DFT results

solute C at the coherent Ir(111)/Ru(0001) heterointerface, one solute atom per 0.77 nm², matched at 1:1 surface cells, rotated by 0°, Ru strained by 0.5% and 0.5% | DFT (PBEsol) (remark: the same calculation in r2SCAN missed its lab check; an idealized interface, with no sites tried inside the Ru; the conductor would break within itself first) | Rice-Wang ΔW<sub>sep</sub> per solute, solute retained on the cleaved Ir surface (< 0 embrittling): -1.68 eV
Bi<sub>2</sub>Pd<sub>2</sub>Sr in P2<sub>1</sub>/m, r2SCAN structure, axes b < a < c | LAK (remark: without dispersion, so weakly bound layers or chains may lie too far apart) | average Fermi velocity: 6.27 ×10⁵ m/s
elementary step SiCl<sub>2</sub>OCH(CH<sub>3</sub>)<sub>2</sub>* → SiClOCH(CH<sub>3</sub>)<sub>2</sub>* + Cl* over the silicon-terminated (021) facet of C49-phase TiSi<sub>2</sub> (axis convention a < c < b) | r2SCAN+rVV10//rev-vdW-DF2 (remark: not checked against measurements) | ΔE<sub>r</sub> (each adsorbed species calculated separately): -0.47 eV
(110) face of bare tungsten, ordered monolayer of the carboxylic acid C19H38O2 (R-COOH → RCOO* + ½ H2, R = octadecyl), 3.54 molecules per nm², 1 per cell | optB88-vdW on rev-vdW-DF2 geometries (remark: not checked against measurements; noisy by about 0.05 eV) | bare-substrate work function: 5.06 eV
a-InGaZnO<sub>4</sub> (low density, 5.53 g/cc), O atom (bonded to 1 In and 2 Ga at 1.92 to 2.12 Å), defect-free, quenched sample 6 | r2SCAN with semicore states (remark: such values missed their lab check; a learned potential made the glass) | oxygen-17 quadrupolar coupling C_Q: 6.49 MHz
amorphous In-Ga-Zn-O (In:Ga:Zn = 3:1:2), In atom (bonded to 5 O; 2.96 Å from the defect) at interstitial H (charge +1; as a hydroxyl; nearest metals Zn at 2.3 Å, Zn at 2.3 Å, In at 2.6 Å, In at 2.9 Å and In at 3.0 Å) | LAK on r2SCAN geometries (remark: such values missed their lab check, which had only other elements; a learned potential made the glass) | C_Q (e²qQ/h) of ¹¹⁵In: -402 MHz
the gas-phase protolysis MoO2Br2 + HCl → MoO2BrCl + HBr | r2SCAN-D4//ωB97X-D3(BJ) (remark: the same calculation in ωB97M-V missed its lab check on activation energies) | ΔH‡ (298 K, singlet path, vs. separated reactants): 41.5 kJ/mol
gaseous SiF(NHMe), name: fluoro(methylamido)silicon | binary-encounter-Bethe (BEB) theory on Hartree-Fock orbitals with an ωB97M-V threshold (remark: not checked against measurements) | total EI cross section (70 eV): 8.70 Å² | total EI cross section (100 eV): 8.59 Å² | total EI cross section (200 eV): 6.98 Å² | total EI cross section (500 eV): 4.19 Å² | total EI cross section (1000 eV): 2.56 Å²
baddeleyite (ZrO<sub>2</sub>), vacancy-Ge pair (V<sub>O</sub>–Ge<sub>Zr</sub>), charge -2, on the O site with 3 Zr at 2.05 to 2.16 Å | r2SCAN meta-GGA (remark: the vacancy's electrons may be shared out unevenly) | average Bader charge of 2 O atoms 3.1 Å from the defect center: -1.35 e | O Bader charge (one atom, 3.2 Å from the defect center): -1.39 e | average Bader charge of 2 O atoms 3.6 Å from the defect center: -1.31 e | O Bader charge (one atom, 3.8 Å from the defect center): -1.37 e | Zr Bader charge (one atom, 4.0 Å from the defect center): 2.66 e | Zr Bader charge (one atom, 4.3 Å from the defect center): 2.67 e
Ru in P6<sub>3</sub>/mmc, random substitution of ruthenium by silicon, 12.0 per 100 lattice sites | LDA on PBEsol geometries | Fermi-level DOS per atom: 0.84 states/(eV atom)
Si-Si scission by HF(aq) (Si model cluster: SiH<sub>2</sub>(OH)-SiF<sub>3</sub>), 3 further explicit waters, etchant at 1 mol/L, associative path | r2SCAN-D4/SMD//B3LYP-D4 (remark: this method missed its lab check; the change with temperature is unreliable) | base-10 logarithm of the per-bond Eyring rate in s⁻¹ at 80 °C and an etchant concentration of 1 mol L⁻¹: 4.7
1T-HfS<sub>2</sub>-monolayer-supported Mo2 cluster | r2SCAN+rVV10 (remark: this method missed its lab check; reactions weren't searched for, so a lower one may exist) | ΔE (surface-bond-breaking vs lowest-energy intact configuration): -0.65 eV
anatase TiO<sub>2</sub> in I4<sub>1</sub>/amd, Cu atom occupying a Ti lattice site (Cu<sub>Ti</sub>) | r2SCAN meta-GGA (remark: the spin is unsure) | unpaired-electron count n<sub>unp</sub> at a net charge of +3: 0.0 | unpaired-electron count n<sub>unp</sub> at a net charge of +1: 0.0 | unpaired-electron count n<sub>unp</sub> at a net charge of -1: 2 | unpaired-electron count n<sub>unp</sub> at a net charge of -2: 1 | unpaired-electron count n<sub>unp</sub> at a net charge of -3: 0.0
Cu<sub>4</sub>Na<sub>3</sub>S<sub>4</sub> in Pbam, r2SCAN structure, axes c < a < b | r2SCAN + Boltzmann transport with a constant relaxation time (remark: this method missed its lab check on Hall coefficients for a constant mean free path; the mean Hall coefficient's sign depends on the scattering that is assumed; so anisotropic that a polycrystal's value can lie far from the mean; numerically unsure, as it hardly conducts in one direction) | ordinary R<sub>H</sub> at 295 K (H ∥ a, low-field limit, negative if electron-like): -1.61 ×10⁻¹⁰ m³/C | low-field Hall coefficient R<sub>0</sub> for H ∥ b at T = 295 K: -6.67 ×10⁻¹⁰ m³/C | weak-field ordinary Hall constant at 295 K for a c-axis field (positive if hole-like): 35.3 ×10⁻¹⁰ m³/C | directionally averaged low-field Hall coefficient R<sub>0</sub> at T = 295 K: 8.99 ×10⁻¹⁰ m³/C
perovskite-phase SrTiO<sub>3</sub> with 1 titanium substituted for strontium and 1 strontium vacancy for every 4 formula units, lowest arrangement found, stress-free, space group P1, pseudocubic axes a ≤ b ≤ c, single domain at 0 K and fixed strain | DFT-LDA (remark: the same calculation in r2SCAN+rVV10 missed its lab check; omits the quantum motion that keeps real SrTiO3 non-polar) | lowest principal value of the static dielectric constant κ: 15.8 | second-largest eigenvalue of the total (electronic + ionic) dielectric tensor: 28.4 | largest principal zero-frequency dielectric constant: 37.1
bond cleavage in NHNH* yielding NHN* + H* on ε-TaN(10-11) terminated by N atoms | harmonic transition-state theory on rev-vdW-DF2 (remark: this method missed its lab check on barriers) | log10(k<sub>f</sub>/s⁻¹) at 200 °C: 1.0 | log10(k<sub>f</sub>/s⁻¹) at 300 °C: 3.1 | log10(k<sub>f</sub>/s⁻¹) at 400 °C: 4.6 | log10(k<sub>rev</sub>/s⁻¹) at 300 °C, per site at unit coverages: -1.3 | log10 of the reaction probability per gas-surface collision at 300 °C: 0.0